When Sr$_3$Sc$_4$O$_9$ (R3) is calculated with HSE06, the theoretical minimum vertical gap between the valence and conduction bands is 5.11 eV and the theoretical fundamental gap including spin–orbit effects is 5.07 eV.

We ran HSE06 on KSrCrBr6 (P-31c) and found that its theoretical minimum vertical gap between the valence and conduction bands is 3.30 eV.

When Rb4H2ClF (P2/m) is calculated with r2SCAN+rVV10, the theoretical minimum vertical gap between the valence and conduction bands is 3.75 eV.

We ran HSE06 on sorensenite (Na$_4$Be$_2$SnSi$_6$O$_{18}$·2H$_2$O) and found that its theoretical minimum vertical gap between the valence and conduction bands is 6.15 eV, its theoretical fundamental gap including spin–orbit effects is 6.15 eV and its theoretical lowest direct energy gap with spin–orbit effects is 6.15 eV.

When BaAs (C2/m) is calculated with r2SCAN+rVV10, the theoretical minimum vertical gap between the valence and conduction bands is 0.25 eV.

When Ag2PdBr8 (C2/m) is calculated with HSE06, the theoretical minimum vertical gap between the valence and conduction bands is 1.46 eV and the theoretical fundamental gap including spin–orbit effects is 1.27 eV.

When RbBrO3 (R3m) is calculated with r2SCAN, the theoretical minimum vertical gap between the valence and conduction bands is 4.40 eV.

We ran HSE06 on LaMoBO6 (P21) and found that its theoretical minimum vertical gap between the valence and conduction bands is 5.36 eV and its theoretical fundamental gap including spin–orbit effects is 5.10 eV.

When Li$_4$TiSnO$_6$ (C2) is calculated with HSE06, the theoretical minimum vertical gap between the valence and conduction bands is 5.11 eV, the theoretical fundamental gap including spin–orbit effects is 4.95 eV and the theoretical lowest direct energy gap with spin–orbit effects is 5.10 eV.

When orthorhombic manganese(II) orthovanadate is calculated with HSE06, the theoretical minimum vertical gap between the valence and conduction bands is 3.06 eV.

When RbSrMnCl$_5$ (C2/c) is calculated with HSE06, the theoretical minimum vertical gap between the valence and conduction bands is 5.57 eV.

We ran r2SCAN+rVV10 on K$_2$YbMgAs$_2$ (P$\bar{4}$m2) and found that its theoretical minimum vertical gap between the valence and conduction bands is 0.31 eV and its theoretical fundamental gap including spin–orbit effects is 0.10 eV.

When C$_5$H$_9$Br$_3$O$_2$ (P2$_1$/m) is calculated with r2SCAN+rVV10, the theoretical minimum vertical gap between the valence and conduction bands is 3.12 eV.

When NaPaBrCl4 (C2/m) is calculated with HSE06, the theoretical minimum vertical gap between the valence and conduction bands is 3.05 eV.

We ran r2SCAN+rVV10 on NaScSnCl6 (P-31c) and found that its theoretical minimum vertical gap between the valence and conduction bands is 2.93 eV and its theoretical fundamental gap including spin–orbit effects is 2.69 eV.

We ran HSE06 on RbCaPuCl6 (P-31c) and found that its theoretical minimum vertical gap between the valence and conduction bands is 3.71 eV.

When MoTe4Br (P-1) is calculated with HSE06, the theoretical minimum vertical gap between the valence and conduction bands is 1.37 eV, the theoretical fundamental gap including spin–orbit effects is 1.29 eV and the theoretical lowest direct energy gap with spin–orbit effects is 1.32 eV.

When Sr$_6$NbO$_8$ (Fm$\bar{3}$m) is calculated with HSE06, the theoretical minimum vertical gap between the valence and conduction bands is 1.43 eV.

We ran HSE06 on LiHf$_2$VF$_{11}$ (C2/m) and found that its theoretical minimum vertical gap between the valence and conduction bands is 3.87 eV and its theoretical fundamental gap including spin–orbit effects is 3.84 eV.

We ran r2SCAN+rVV10 on Sr$_2$TeSe (P4/mmm) and found that its theoretical minimum vertical gap between the valence and conduction bands is 2.26 eV and its theoretical fundamental gap including spin–orbit effects is 2.03 eV.

When Mn$_2$Cr(PO$_4$)$_3$ (C2/c) is calculated with HSE06, the theoretical minimum vertical gap between the valence and conduction bands is 2.55 eV.

We ran HSE06 on Na2Pa2O5Cl2 (I4/mmm) and found that its theoretical minimum vertical gap between the valence and conduction bands is 4.87 eV, its theoretical fundamental gap including spin–orbit effects is 4.01 eV and its theoretical lowest direct energy gap with spin–orbit effects is 4.21 eV.

When Rb3AuTe (P21/m) is calculated with r2SCAN+rVV10, the theoretical minimum vertical gap between the valence and conduction bands is 0.89 eV and the theoretical fundamental gap including spin–orbit effects is 0.89 eV.

When C16H17NO2S (P21) is calculated with HSE06, the theoretical minimum vertical gap between the valence and conduction bands is 4.86 eV and the theoretical fundamental gap including spin–orbit effects is 4.81 eV.

We ran HSE06 on MnTi$_2$S$_6$ (C2/m) and found that its theoretical minimum vertical gap between the valence and conduction bands is 0.67 eV.

When C$_{15}$H$_{10}$O$_2$ (P$\bar{1}$) is calculated with HSE06, the theoretical minimum vertical gap between the valence and conduction bands is 2.77 eV and the theoretical fundamental gap including spin–orbit effects is 2.74 eV.

We ran r2SCAN on Ge2ON2 (Cc) and found that its theoretical minimum vertical gap between the valence and conduction bands is 3.38 eV.

We ran HSE06 on LiPm$_2$OsO$_6$ (P2$_1$/c) (remark: 4f levels left out) and found that its theoretical minimum vertical gap between the valence and conduction bands is 2.42 eV.

We ran HSE06 on C$_2$H$_8$N$_{10}$O$_2$ (P2$_1$/c) and found that its theoretical minimum vertical gap between the valence and conduction bands is 4.58 eV and its theoretical fundamental gap including spin–orbit effects is 4.29 eV.

We ran HSE06 on Na$_5$Li$_3$Ti$_5$O$_{14}$ (P1) and found that its theoretical minimum vertical gap between the valence and conduction bands is 4.97 eV and its theoretical fundamental gap including spin–orbit effects is 4.88 eV.

We ran HSE06 on lithium samarium thulium selenide (Li₃Sm₂TmSe₆) (C2/m, No. 12) (remark: 4f levels left out) and found that its theoretical minimum vertical gap between the valence and conduction bands is 2.84 eV.

We ran HSE06 on BaLaAuS$_3$ (Pnma) and found that its theoretical minimum vertical gap between the valence and conduction bands is 2.53 eV, its theoretical fundamental gap including spin–orbit effects is 2.51 eV and its theoretical lowest direct energy gap with spin–orbit effects is 2.51 eV.